tetragonal CaRhCuSi2 (space group I-4m2) | r2SCAN | bulk resistivity times mean free path along the axis where the product is largest: 12.2 ×10⁻¹⁶ Ω m²
ZrPtZn5 (space group P4/mmm) | r2SCAN | bulk resistivity times mean free path along the axis where the product is largest: 16.6 ×10⁻¹⁶ Ω m²
Ni9Al2Sn (space group P4/mmm) | r2SCAN | bulk resistivity times mean free path along the axis where the product is largest: 19.9 ×10⁻¹⁶ Ω m² | transport spin polarization P<sub>t</sub>: 16 %
Ru<sub>3</sub>V (space group Pmm2) | r2SCAN | bulk resistivity times mean free path along the axis where the product is largest: 10.6 ×10⁻¹⁶ Ω m²